DFT results

[HSE06 on r2SCAN+rVV10 geometries] an α-In2Se3-type monolayer of Ga2Se3, at -4% biaxial strain, relaxed from a polar start, fourfold metal below and sixfold above (remark: not checked against measurements): computed band gap = 1.7 eV
[HSE06 ΔSCF on r2SCAN geometries] beta-Si3N4 [P63/m], Ge on Si's site next to interstitial H, charge -1, atom: N with 1 H at 1.01 Å and 2 Si at 1.69 Å, 1.0 Å from the defect (remark: such values missed their lab check): core-level N 1s binding-energy shift (relative to the same site in the perfect crystal) = -0.66 eV, core-level N 1s binding-energy shift (relative to the mean over N's sites in the perfect crystal) = -0.97 eV
[r2SCAN] a-InGaZnO4 obtained at a quenching rate of 270 K ps⁻¹, Ga atom (neighbours O at 1.88, 1.94, 2.02 and 2.05 Å; H at 1.59 Å; nearest metal Ga at 3.02 Å; 1.59 Å from the defect) at an O vacancy holding one H (charge -1; as H on metal; the missing O was bonded to 2 In and 2 Ga; nearest metals Ga at 1.8 Å, Ga at 2.3 Å, In at 2.5 Å, Zn at 3.4 Å and In at 3.5 Å) (remark: not checked against measurements; a learned potential made the glass; the structure isn't a minimum in HSE06; it may ionize in a larger cell; metals trap two of the electrons, and in HSE06 such forms are almost never as stable as charge +1; includes a lasting rearrangement of the glass; without the cell's charged background, about 0.2 eV higher per unit of positive charge; with the core hole its sign may differ): initial-state Ga 1s binding-energy shift (relative to its element's mean in the defect-free film) = -0.03 eV, initial-state Ga 1s binding-energy shift (relative to the same atom without the defect) = -0.10 eV
[ωB97M-V/SMD//B3LYP-D4] the aqueous cleavage of the Zr-N bond of Zr(OH)3-NH2 (a cluster model of the oxidised surface of a nitride of Zr) by water, 3 further explicit waters, in pure water, hydrolysis (remark: this method missed its lab check; the metal has fewer neighbors than in many solids, so may react far more easily than its film; the metal may hold too few waters; ωB97M-V's barriers on metals are below measured ones): gas-phase electronic part of the Gibbs energy barrier at 25 °C = 46.4 kJ/mol, continuum solvation part of the Gibbs energy barrier at 25 °C = -0.9 kJ/mol, zero-point part of the Gibbs energy barrier at 25 °C = 0.3 kJ/mol, thermal enthalpy part of the Gibbs energy barrier at 25 °C = -2.0 kJ/mol, entropic (-TΔS) part of the Gibbs energy barrier at 25 °C = 3.0 kJ/mol
[r2SCAN+rVV10] half-OH, half-H terminated Si(100)-(2×1) surface (one of each per dimer, every OH on the same side of the row) with Cl in place of 1.7 OH per nm², reaction OH(surface) + 1/2 Cl2(g) → Cl(surface) + 1/2 O2(g) + 1/2 H2(g), periodic surface cell, 1.18 nm² in area (remark: this method missed its lab check on metals): mean reaction energy (from zero up to this coverage) = 1.31 eV
[r2SCAN+rVV10] Bi-doped anatase TiO2 with 2 Bi substituting for Ti and 1 oxygen vacancy per 16 formula units, energetically most favorable arrangement found, stress-free cell (P-1) (remark: not checked against measurements; the anatase cell is partly reconstructed): shortest lattice constant = 3.747 Å, middle lattice constant = 3.833 Å, longest lattice constant = 9.975 Å, volume per formula unit = 35.79 Å³, largest displacement from an ideal site = 1.24 Å
[transition-state theory on rev-vdW-DF2//r2SCAN+rVV10] clean (110) surface of tungsten, reaction Mo(PhEt)2 → C16H19Mo* + H* (by C-H scission; Mo(PhEt)2 = bis(ethylbenzene)molybdenum) at a full inhibitor layer of acetylacetone (enol) (bound by Hacac → C5H7O2* + ½ H2; 2.7 per nm²), 1.48 nm² slab cell, gas phase at 10 Pa (remark: not checked against measurements; an unconfirmed saddle; with estimated vibrations): Arrhenius activation energy of the reaction from the adsorbed state (250 °C) = 1.50 eV, log10 of the rate constant of the reaction from the adsorbed state in s⁻¹ (250 °C) = -2.8, log10 of the reverse rate constant in s⁻¹ (250 °C) = 10.0, log10 of the reaction probability per collision (250 °C) = -16.1
[RPBE] Pt [Fm-3m], Cu migration by the vacancy mechanism, path: the lowest for long-range travel, on Pt's site, paired with a vacancy of Pt (remark: a rival form or path lies close; the same calculation in PBEsol missed its lab check): lowest principal value of the saddle's elastic dipole less the ground state's orientation average (positive if it expands the crystal) = 0.2 eV, middle principal value of the saddle's elastic dipole less the ground state's orientation average (positive if it expands the crystal) = 1.8 eV, highest principal value of the saddle's elastic dipole less the ground state's orientation average (positive if it expands the crystal) = 8.2 eV